When a freestanding sheet of BiSbSe₂Te is calculated with r2SCAN+D3(BJ), the electron affinity is 4.58 eV. We ran PBE+D3(BJ) on WMoSe₂Te₂ (P3m1) and found that its hole conductivity effective mass (directional harmonic mean) is 1.038 m_0. We ran HSE06@PBE on cubic cesium lead fluoride (Pm3̄m) and found that its calculated electronic band gap is 3.97 eV. When AgCuIn₂Se₄ (I4̄) is calculated with revTPSS (remark: doubtful: it includes the strain energy of another functional's geometry), the E_f is -0.33 eV per atom. We ran PBE+D3(BJ) on a freestanding sheet of SnS₂ (tin disulfide) (bilayer, 180° twist, S on top of S) and found that its electron affinity is 5.27 eV. When Pb₂HfZrO₆ (P4mm) (2:2 superlattice) is calculated with PBEsol, the conduction-band effective mass is 0.32 m_0. We ran PBEsol on TaO2F (P4/mmm) (remark: doubtful) and found that its conduction-band effective mass is 0.51 m_0. We ran HSE06 on a sheet of CrPCl (two layers, turned 180°, P over Cr) and found that its net magnetization is 0.67 μB/atom. When LaYBr₆ (P6̄) is calculated with PBEsol, the crystallographic density D_x is 5.071 g/cc, the mean nearest-neighbour distance is 2.981 Å, the lattice constant a is 7.929 Å, the c-axis length is 4.254 Å and the mean interatomic distance between bromine and its 3 nearest neighbouring atoms is 3.037 Å. When HfZrCN (P3m1) (1:1 superlattice) is calculated with MACE-MPA-0 (machine-learned potential), the average volume per atom is 12.4 Å3/atom. We ran PBE+D3(BJ) on a freestanding sheet of GaSe (gallium selenide) (bilayer, 180° twist, Se on top of Se) and found that its calculated electronic band gap is 1.68 eV. We ran LDA on a freestanding sheet of SnSSe (2L, θ = 180°, S atop Se) (remark: doubtful) and found that its electron affinity is 5.37 eV. We ran rev-vdW-DF2 on a sheet of Bi2S3 (two layers, parallel, S over a deeper S) and found that its bilayer E_bind per unit area is 0.290 J/m2. When PdAuBi₈ (C222) is calculated with PBEsol, the average volume per atom is 28.3 Å3/atom. When ordered Mo₀.₅W₀.₅N (P3m1) (2:2 superlattice) is calculated with BLYP (remark: doubtful: it includes the strain energy of another functional's geometry), the E_f is -0.38 eV per atom. When a freestanding sheet of YCl (yttrium monochloride) (bilayer, 180° twist, Cl on top of Cl) is calculated with vdW-DF2, the bilayer E_bind per unit area is 0.189 J/m2. We ran PBE on SnPbSeTe (P4/mmm) and found that its average volume per atom is 31.7 Å3/atom. We ran r²SCAN on BaNi2P2 (I4/mmm) and found that its electronic density of states near the Fermi level (within about 0.4 eV) is 0.676 states/eV per atom. We ran PBE on ZrSnS2Se2 (C2) (1 + 1 superlattice) and found that its mean interatomic distance between zirconium and its 4 nearest neighbouring atoms is 2.496 Å and its mean interatomic distance between tin and its 4 nearest neighbouring atoms is 2.501 Å. We ran r²SCAN on TiMo₂RuCN (Imm2) (1:1 superlattice) and found that its E_f is -0.36 eV per atom. We ran PBE+D3(BJ) on 3R-MoSSe (R3m) and found that its E_f is -0.84 eV per atom. When In₂Ga₂P₂SbAs (P3m1) (1:1 superlattice) is calculated with PET-MAD-S 1.6 (machine-learned potential), the elastic stiffness coefficient c44 is 24.67 GPa, the max. Γ phonon freq. (computed cell) is 342.8 cm^-1, the ν_VRH is 0.284, the estimated Vickers hardness (empirical correlation) is 4.444 GPa, the longitudinal sound speed in the polycrystalline material is 4.387 km/s and the transverse sound velocity v_t of the polycrystalline aggregate is 2.408 km/s. We ran LDA on Bi₂ScAlO₆ (R3m) (1:1 superlattice) and found that its hole conductivity effective mass (directional harmonic mean) is 1.544 m_0. We ran vdW-DF-cx on TiAlW4 (Cmmm) (1 + 1 superlattice) and found that its electronic density of states near the Fermi level (within about 0.4 eV) is 0.678 states/eV per atom.